{"formula": "Mo8W2Nb", "sg": "C2/m", "xc": "r²SCAN", "computed band gap with spin-orbit coupling [eV]": 0.00}